DFT results

1. GaGdO₃ (R3̄c): PBEsol magnetic moment 1.40 μ_B/atom
2. NiO₆Zn₅ (C2/m): HISS magnetic moment 0.17 μ_B/atom
3. Er₂InOSc (P4/mmm): r2SCAN magnetic moment 1.02 μ_B/atom
4. CoNi₃ (R3̄m): MS-PBEl magnetic moment 0.96 μ_B/atom; vs measured: Co0.25Ni0.75 (alloy, Fm-3m): saturation moment per atom 0.89 μB
5. AgCoGaZn (F4̄3m), lattice parameters set to IrCoZnGa values: PBEsol magnetic moment 0.11 μ_B/atom
6. BaCoF₆ (R3̄m): WC magnetic moment 0.12 μ_B/atom
7. InV₃ (Pm3̄n), lattice parameters set to Ta₃In values: PBEsol+SOC magnetic moment 0.48 μ_B/atom
8. L12 Fe₃Ga (Pm3̄m): rMS-RPBEl magnetic moment 1.78 μ_B/atom
9. Mn₅Pt (Cmmm): PBEsol (remark: doubtful) magnetic moment 0.16 μ_B/atom
10. Cs2IrClBr5 (I4mm): OFR2 magnetic moment 0.11 μ_B/atom
11. Al₃CoCr₂ (P4/mmm): WC (remark: not the ground state) magnetic moment 0.84 μ_B/atom
12. Fe₃S₄Ti₂ (Cm): LDA magnetic moment 0.70 μ_B/atom
13. Ca₃Fe₂O₅ (Immm): WC magnetic moment 0.61 μ_B/atom
14. Ti4S3O3 (C2): PBEsol magnetic moment 0.06 μ_B/atom
15. Co₂IrNi (F222): r2SCAN magnetic moment 1.38 μ_B/atom
16. BaAg2VS4 (I222): WC magnetic moment 0.13 μ_B/atom
17. CoFe₃Mn₂ (P4/mmm), under 10 GPa: BEEF-vdW (remark: doubtful) magnetic moment 0.55 μ_B/atom
18. MgNiO2 (P4/mmm): LDA+SOC magnetic moment 0.00 μ_B/atom
19. IrNi (Pm3̄m), lattice parameters set to IrAl values: HSE06 magnetic moment 1.12 μ_B/atom
20. TiMnTe4 (P-3m1), +1.5% shear strain between [11-20] and [0001]: rVV10 magnetic moment 0.46 μ_B/atom
21. B20 MnSi (P213): HISS magnetic moment 1.53 μ_B/atom; vs measured: saturation moment per atom 0.2 μB (B20, spontaneous moment per Mn; helimagnetic in zero field)
22. Co₈GeSn (C2/m): BEEF-vdW magnetic moment 1.09 μ_B/atom
23. I₆MnSr₂ (P3̄1m): r2SCAN magnetic moment 0.56 μ_B/atom
24. MgMnC2O6 (R-3): PBEsol magnetic moment 0.50 μ_B/atom